Computed values

ZrTaSTe₃ in P3m1 by rVV10 => density of states within about 0.2 eV of the Fermi level 0.684 states/eV per atom, shear modulus (Hill average) 20.44 GPa, Young's modulus (Hill average) 51.15 GPa, elastic constant C11 84.45 GPa, elastic constant C12 21.23 GPa, elastic constant C13 16.49 GPa